First-principles data

1. GdOI (space group P4/nmm, no. 129): r2SCAN+rVV10 max. atomic-sphere spin moment ms 6.85 μB